Simulation summary

Calculations on a neutral Li interstitial in cubic BAs in F-43m (54-atom cell, B-rich) with r2SCAN (remark: doubtful) yield a formation energy E_f of 1.65 eV. With WC, we obtain for the V_{Ba}[0] defect in Ba1 Cd2 P2 in No. 164 (30-atom cell, from the pure elements) (remark: doubtful: it includes the strain energy of another functional's geometry) a formation energy E_f of 4.79 eV. Calculations on the v_{N}[0] defect (next to 3 Mo and 3 V) in Mo3 N4 V1 in No. 164 (32-atom cell, from the pure elements) with RPBE (remark: doubtful: it includes the strain energy of another functional's geometry) yield a formation energy E_f of 1.61 eV. With PBE, we obtain for the V_{Rb}[0] defect in Au1 O2 Rb3 in No. 167 (24-atom cell, from the pure elements) a formation energy E_f of 1.33 eV. With PW91, we obtain for the V_{Si}[0] defect in tetragonal silicon(IV) sulfide (24-atom cell, Si-rich) a formation energy E_f of 4.58 eV. Calculations on the Sb_{In}[0] defect (site 3 of 4) in In4 P3 Sb1 in No. 156 (32-atom cell, from the pure elements) with PBE+D3 (remark: doubtful: it includes the strain energy of another functional's geometry) yield a formation energy E_f of 1.50 eV. With PBEsol, we obtain for the V_{As}[0] defect in As1 B1 Ga1 Sb1 in No. 160 (28-atom cell, from the pure elements) a formation energy E_f of 2.41 eV. With MACE-MPA-0+D3(BJ) (machine-learned potential), we obtain for the V_{In}[0] defect in Al1 As1 In1 P1 in No. 156 (36-atom cell, from the pure elements) a formation energy E_f of 2.04 eV. With PW91, we obtain for the V_{Te}[0] defect in Mg1 Pb1 Se1 Te1 in No. 160 (28-atom cell, from the pure elements) a formation energy E_f of 1.67 eV. With SevenNet-0 (machine-learned potential), we obtain for the V_{W}[0] defect in a sheet of tungsten(IV) sulfide (WS2) (36-atom cell, W-rich) a formation energy E_f of 3.82 eV. With SevenNet-l3i5 (machine-learned potential), we obtain for the Hf_{Ti}[0] defect in Hf2 N5 Ti1 Zr2 in No. 160 (40-atom cell, from the pure elements) a formation energy E_f of -0.28 eV. With r2SCAN, we obtain for a neutral Mg interstitial in rock-salt MgSe in Fm-3m (32-atom cell, Se-rich) (remark: doubtful: it includes the strain energy of another functional's geometry) a formation energy E_f of 7.40 eV.